Calculated properties

The etch step COF2(g) → COF (on 1 O) + F (on 1 Ti) (COF2 breaking its C-F bond) on bare rutile TiO2(110) (1.15 nm² cell) was studied in r2SCAN+rVV10 (remark: sensitive to the slab's thickness), where its zero-point correction to the activation barrier (from the adsorbed state) equals -0.06 eV, its zero-point correction to the transition-state energy (relative to the separated reactants) equals -0.01 eV, its zero-point correction to the adsorption energy before reaction equals 0.04 eV and its zero-point correction to the reaction energy (from the separated reactants to the product) equals 0.03 eV.